Simulation summary

r2SCAN+rVV10 predicts that a shorted capacitor of wurtzite Al0.67Sc0.33N (0001) between Mo(110) electrodes (8 cation planes thick, ordered alloy with zigzag chains of the rarer cation, bcc Mo strained to fit the film, single domain, with Si in place of all the outermost cations at its top interface, at the bottom electrode) (remark: this method missed its lab check; an interface reacted; includes any change in the interface's bonding) has a change in electron barrier height on polarisation reversal (pointing away from the electrode minus towards it) of -0.32 eV and an effective screening length λ_eff of -0.013 Å.